First-principles data

- GaSn4Te5 (Immm): r2SCAN+rVV10 plasma frequency ωp 3.88 eV, √⟨v_F²⟩ 7.41 ×10⁵ m/s, ρλ 26.0 ×10⁻¹⁶ Ω m², min. plasma freq. 3.83 eV, maximum plasma energy ħω_p 3.93 eV, figure of merit ρλ along the optimal transport axis 25.6 ×10⁻¹⁶ Ω m²
- La8RuIr2Pd (P2/m): DFT-r2SCAN average volume per atom 33.6 Å^3/atom